{"compound": "(111) L12 Ir3Sc surface", "space_group": "Pm-3m", "system": "11.2 Å thick film", "method": "DFT (PBE)", "electronic DOS in a window of about ±0.2 eV centered on the Fermi energy [states/eV per atom]": 1.032}
{"compound": "bcc molybdenum", "method": "optB88-vdW", "electronic DOS in a window of about ±0.2 eV centered on the Fermi energy [states/eV per atom]": 0.655, "average vF [10⁵ m/s]": 7.957}
{"compound": "B2 AlSc", "method": "DFT (r2SCAN)", "electronic DOS in a window of about ±0.2 eV centered on the Fermi energy [states/eV per atom]": 0.357, "average vF [10⁵ m/s]": 5.074}
{"compound": "(11-20) Ga2AlLi2As surface", "space_group": "P3m1", "system": "6.4 Å thick film", "method": "DFT (PBEsol)", "electronic DOS in a window of about ±0.2 eV centered on the Fermi energy [states/eV per atom]": 0.375}